Calculated properties

Formula  Space group  Case  Functional  Result
ordered Hf0.5Zr0.5O2  Cmmm  C interstitial  HSE06  distance from the C atom to its nearest neighbour, O (charge +4) 1.40 Å; distance from the C atom to its nearest neighbour, O (charge -2) 1.54 Å
ferroelectric orthorhombic hafnium(IV) oxide  -  C atom occupying a Hf lattice site  r2SCAN  distance from the C atom to its nearest neighbour, O (charge +4) 1.25 Å; displacement of the C atom from the lattice site (charge +4) 1.15 Å; distance from the C atom to its nearest neighbour, O (charge +3) 1.28 Å; displacement of the C atom from the lattice site (charge +3) 1.27 Å; distance from the C atom to its nearest neighbour, O (charge +1) 1.28 Å; displacement of the C atom from the lattice site (charge +1) 1.27 Å
t-zirconium(IV) oxide  -  C atom occupying a Zr lattice site  DD-RSH-CAM  distance from the C atom to its nearest neighbour, O (charge -4) 1.40 Å; displacement of the C atom from the lattice site (charge -4) 2.20 Å